Si(110), with one H on each top Si atom, etch step (*Si)(*SiH)Si(OH)2 + H2O(g) + NH3(g) → (*Si)Si(OH)3 + *SiH2 + NH3(g) (H2O breaking the Si-Si chain bond, with NH3 as the proton's relay; once the site has reacted with 1 H2O), 1.25 nm² cell; HSE06-D3(BJ)//r2SCAN+rVV10 (remark: r2SCAN+rVV10 missed its lab check on barriers; a higher saddle may lie on the way; other bonds change too; the saddle covers only a later part of the step); activation barrier (from an intermediate) 1.55 eV; transition-state energy (relative to the separated reactants) 0.47 eV
β-Si3N4(0001) with 6.0 NH2 and 6.0 NH per nm², reaction NH2* + aniline → NHPh* + NH3 (surface group's replacement), 1.50 nm² cell; HSE06-D3(BJ)//r2SCAN+rVV10 (remark: not checked against measurements); activation barrier (from the adsorbed state) 2.18 eV; transition-state energy (relative to the separated reactants) 1.54 eV; reverse barrier (from the adsorbed products) 1.67 eV; overall barrier (largest rise from any state to a later one, desorption included) 2.18 eV
Ge(111), with one Br on each top Ge atom, etch step (*Ge)3GeBr + H2O(g) + H2O(g) → (*Ge)3Ge(OH) + HBr(g) + H2O(g) (H2O replacing Br, with a second H2O as the proton's relay), 1.25 nm² cell; RPBE//r2SCAN+rVV10 (remark: r2SCAN+rVV10 missed its lab check on barriers; a higher saddle may lie on the way); activation barrier (from the adsorbed state) 2.03 eV; transition-state energy (relative to the separated reactants) 1.93 eV; reverse barrier (from the adsorbed products) 1.59 eV
bare siloxane-reconstructed α-quartz SiO2(0001), etch step (*O)3SiF + H2O(g) → (*O)2SiF(OH) + *OH (H2O breaking the Si-O back bond; once the site has reacted with 1 HF), 1.44 nm² surface cell; HSE06-D3(BJ)//r2SCAN+rVV10 with a CCSD(T) cluster correction (remark: r2SCAN+rVV10 missed its lab check on barriers); activation barrier (from the adsorbed state) 1.52 eV; transition-state energy (relative to the separated reactants) 1.28 eV; reverse barrier 1.08 eV; overall barrier (largest rise from any state to a later one) 1.52 eV